{"compound": "CaRuBi2O8", "space_group": "P2/m, no. 10", "system": "nitrogen substitutional on oxygen (site 1 of 3), 1-in-16 replacement", "method": "HSE06", "remark": "doubtful: it includes the strain energy of another functional's geometry", "substitution energy [eV]": 4.70}
{"compound": "Rh4Pd", "space_group": "Immm, no. 71", "method": "r²SCAN+D3(BJ)", "near-Fermi-level density of states (DOS, window half-width ≈ 0.2 eV) [states/eV per atom]": 1.382}